DFT results

With DD-RSH-CAM, we obtain for a Ti-for-Zr substitution (TiZr) in HZO (P-1) (atomically ordered alloy) (remark: this method missed its lab check on levels) an E_ZPL (hole capture, initial charge -1) of 4.14 eV, a Franck–Condon shift for hole capture at charge -1 of 1.11 eV, an average phonon energy ⟨ħω⟩ for hole trapping at a defect of charge -1 of 75 meV, a lower bound on the electron–phonon coupling strength (Huang–Rhys S) for hole capture at defect charge -1 of 14.9, a classical activation energy for non-radiative capture of a hole by the defect with charge -1 of 2.06 eV and an Eem (radiative h⁺ capture, initial charge -1) of 3.03 eV.

With r2SCAN-D4//ωB97X-D3(BJ), we obtain for the gas-phase dissociation Ir(MeCp)(CO) → Ir(CO) + MeCp (remark: not checked against measurements; a ground state's spin is unsure) a dissociation energy at 0 K of 3.21 eV.